Simulation summary

Within r²SCAN, tetragonal LiYS₂ (space group I4₁/amd) ((001) plane strained biaxially by +0.8%) is found to have an E(ε) − E(0) of 1.354 meV per atom and an average of the two in-plane principal stresses (tension taken as positive) of 1.295 GPa. trigonal ordered Ge₀.₁₂₅Si₀.₈₇₅ (space group P3m1) ((101̄0) plane strained biaxially by -0.5%) was studied in GFN1-xTB (tight binding), where its E(ε) − E(0) equals 0.591 meV per atom and its average of the two in-plane principal stresses (tension taken as positive) equals -0.857 GPa. rhombohedral InGa₅Sb₆ (space group R3) ((0001) biaxial strain, ε_∥ = +2%, ε_⊥ = 0) was studied in r²SCAN, where its E(ε) − E(0) equals 9.165 meV per atom and its average of the two in-plane principal stresses (tension taken as positive) equals 2.305 GPa. Within r²SCAN+D4, zircon-type lutetium orthophosphate (space group I4₁/amd) (-3% uniaxial strain parallel to [001]) is found to have an E(ε) − E(0) of 11.66 meV per atom and a uniaxial stress (+ tensile, − compressive) of -11.18 GPa. Within DFT-LDA, Al4P2AsSb (space group R3m) (-1.5% biaxial strain in the (0001) plane) is found to have an E(ε) − E(0) of 5.315 meV per atom and an average of the two in-plane principal stresses (tension taken as positive) of -2.524 GPa. Within r²SCAN, Hf2CN4 (space group P-3m1) (+2% uniaxial strain along [0001]) is found to have an E(ε) − E(0) of 4.171 meV per atom and a uniaxial stress (+ tensile, − compressive) of 5.675 GPa. tetragonal ordered Sn₀.₂₅Si₀.₇₅ (space group P4̄m2) (-1.5% uniaxial strain parallel to [100]) was studied in DFT-LDA, where its E(ε) − E(0) equals 2.117 meV per atom and its uniaxial stress (+ tensile, − compressive) equals -1.921 GPa. Within GGA-PBEsol, cubic Be₃HgTe₄ (space group P4̄3m) ((110) plane strained biaxially by +3%) is found to have an E(ε) − E(0) of 14.69 meV per atom and an average of the two in-plane principal stresses (tension taken as positive) of 3.071 GPa. pyrochlore-type scandium disilicate ((111) plane strained biaxially by -3%) was studied in r²SCAN (remark: doubtful: two programs disagree under PBEsol), where its E(ε) − E(0) equals 27.68 meV per atom. rhombohedral CaBi₂SnO₆ (space group R3) (+0.5% uniaxial strain parallel to [112̄0]) was studied in r²SCAN, where its E(ε) − E(0) equals 0.052 meV per atom and its uniaxial stress (+ tensile, − compressive) equals 0.171 GPa. Within PET-OMAD-S (machine-learned potential), zinc-blende cadmium sulphide (space group F4̄3m) (-2% uniaxial strain parallel to [110]) is found to have an E(ε) − E(0) of 1.492 meV per atom and a uniaxial stress (+ tensile, − compressive) of -0.968 GPa. tetragonal Al₄AsS₃ (space group I4/mmm) (+2.4% uniaxial strain parallel to [001]) was studied in CHGNet 0.3.0 (machine-learned potential), where its E(ε) − E(0) equals 4.443 meV per atom and its uniaxial stress (+ tensile, − compressive) equals 3.158 GPa.